Task: estimate the r²SCAN+rVV10 result for NaC₂H₃N₄·2H₂O in P1̄.
Answer: K0 24 GPa

Task: estimate the r²SCAN+rVV10 result for the (001) surface of Tl2ThTe3 in C2/m (remark: may be polar).
Answer: surface formation energy 0.62 J/m2

Q: What does r2SCAN give for the (10-10) surface of NbFeB in P-62m?
A: The surface formation energy is 3.38 J/m2.

Task: estimate the r2SCAN result for Ag₈Se in I4/mmm.
Answer: average volume per atom 17.8 Å3/atom